Calculations on NiPS3 in C2/m with PBE0 yield a calculated energy band gap of 3.36 eV. In the lab, NiPS3 (C2/m) shows an optical gap of 1.6 eV (monoclinic).
Calculations on WCo₃PtPd₃ in P-4m2 with EAM (force field) yield a cell volume per atom of 13.7 Å³ per atom.
Calculations on LiCuSi2 in Cmcm with MACE-MPA-0 (machine-learned potential) yield an arithmetic mean of the Voigt and Reuss shear moduli of 25.17 GPa and an isotropic Young's modulus in the Voigt–Reuss–Hill (VRH) scheme of 67.25 GPa.
With SevenNet-l3i5 (machine-learned potential), we obtain for GeHfO4 in Cmmm (remark: without LO-TO splitting) a highest optical phonon frequency at Γ of 758 1/cm.